Calculated properties

At the DFT-r2SCAN level, the intermetallic MgZnSn(10-10) surface (P6_3mc) shows a WF of 3.49 eV. According to DFT-r2SCAN, a neutral Sc vacancy in Sc2PdGa8 (P4/mmm) (Sc-rich) has a defect formation energy of 2.07 eV. At the DD-RSH-CAM with spin-orbit coupling level, Zr2TiO6 (zirconium titanium oxide) (Pbcn) shows a calculated DD-RSH-CAM Eg(min. direct) − Eg(fundamental) of 0.14 eV. According to DFT-r2SCAN, Fe_i in alpha′-Ga2S3 (Cc) (remark: may include the filling of a band) has a binding energy of an extra iron atom to the host lattice of -1.92 eV. According to DFT-r2SCAN, the (21-30) surface of Hf2Ni3Si (P63/mmc) (no spin) has a WF of 4.09 eV. According to DFT-r2SCAN, Zr2Mo2C3 (zirconium molybdenum carbide) (C2/m) has an elongation of the Wulff polyhedron of 1.12, a flatness of the equilibrium crystal habit of 1.02, a percentage of total facet area from the dominant form in the equilibrium morphology of 61 %, an area-averaged γ of the equilibrium crystal shape (ECS) of 2.045 J/m^2, an energy of formation for a particle 5 nanometres in size of -0.386 eV per atom and an equilibrium crystal shape (ECS) sphericity Ψ of 0.85. At the r2SCAN+U level, Ba2HoCu2CoO7 (Pmmm) (remark: 4f moments left out) shows a largest atom-resolved magnetic moment of 1.73 Bohr magnetons, a magnetization of 0.00 T and a magnetic energy difference ΔE = E_other − EFM (lowest-energy other order) of -19 meV per magnetic atom. At the r2SCAN+rVV10 level, In2GaAs3 (indium gallium arsenide) (I-4m2) shows a net spin moment of 0.00 Bohr magnetons per atom.